rev-vdW-DF2 predicts that the surface reaction PF2_ads → PF_ads + F_ads on single-crystal Rh(211) has a P-F distance in the transition state (breaking bond) of 2.10 Å, a magnitude of the transition state's imaginary frequency (rigid slab) of 172 cm-1, a net Bader charge on the adsorbate in the transition state of -0.31 e and a zero-point correction to the forward barrier of -0.04 eV.